Computed values

copper zinc oxide CuZnO<sub>2</sub> in Pmma, (1 1 0) facet, 7.9 Å thick film / DFT-PBEsol / surface formation energy: 0.9 J/m^2
NiFe in R-3m, (10-10) surface, 5.7 Å film / DFT (LDA) (remark: doubtful: it includes the strain energy of another functional's geometry) / surface formation energy: 3.2 J/m^2
lanthanum ruthenium palladium telluride La<sub>7</sub>RuPdTe<sub>2</sub> in Cm, V<sub>La</sub><sup>×</sup> (site 1 of 7), vs. pure elements, 33 atoms/cell / r²SCAN+rVV10 (remark: doubtful: it includes the strain energy of another functional's geometry) / defect formation energy: 1.5 eV
indium gallium aluminum phosphide InGaAlP<sub>3</sub> in P3m1, (11-20) facet, 6.0 Å thick film / DFT-PBE / conduction band minimum below the vacuum level: 4.8 eV
platinum nickel telluride Pt<sub>2</sub>NiTe<sub>3</sub>, thin (100)-oriented layer, around 8 Å in thickness, indices relative to the ordered structure's axes / DFT-PBE / near-Fermi-level density of states (DOS, window half-width ≈ 0.2 eV): 0.524 states/eV per atom
intermetallic Ag<sub>3</sub>Cu<sub>3</sub>Sn<sub>2</sub> in Pm / DFT-PBEsol / ΔH<sub>f</sub>: 0.0 eV per atom
rhodium metal, thin (111)-oriented layer, thickness ≈ 11 Å, Ni substituted for the outermost Rh / PW91 / near-Fermi-level density of states (DOS, window half-width ≈ 0.2 eV): 1.787 states/eV per atom / degree of spin polarisation around E<sub>F</sub>: -24.66 % / max. atomic spin moment m<sub>s</sub>: 0.630 μB
InAlGa2Sb4 in Pmm2 / PBE+D3(BJ) (remark: doubtful: it includes the strain energy of another functional's geometry) / alloy formation enthalpy from the Pmm2 parent compounds InGa<sub>3</sub>Sb<sub>4</sub> and InAl<sub>3</sub>Sb<sub>4</sub>: 3.251 meV per atom
CNTi<sub>2</sub> in R-3m, Zr<sub>Ti</sub>, substitution level 1/14 / DFT-PBE / lattice parameter along the a axis: 3.053 Å / c: 15.01 Å / mean dopant–neighbour distance over the 6 closest atoms: 2.223 Å / change in cell volume per atom: 2.204 %
magnesium zinc oxide MgZnO<sub>2</sub> in P4/mmm, Li<sub>Zn</sub>, 1-in-8 doping, with -1.5% equibiaxial strain parallel to (001) / DFT-PBEsol / substitution energy: -0.4 eV
tetragonal WO3 in P4/ncc, (100) surface, 13.1 Å film / vdW-DF-cx (remark: doubtful: it includes the strain energy of another functional's geometry) / surface formation energy: 1.1 J/m^2
potassium rubidium tin oxide KRbSn<sub>2</sub>O<sub>3</sub> in R-3m / DFT-PBEsol / stiffness matrix element C33: 49.38 GPa / stiffness matrix element C44: 14.58 GPa / highest zone-center phonon frequency of the computed cell: 678.4 cm⁻¹ / polycrystalline Poisson's ratio ν (Hill average): 0.197 / polycrystalline longitudinal sound velocity: 3.588 km/s / transverse elastic wave velocity in the polycrystal: 2.204 km/s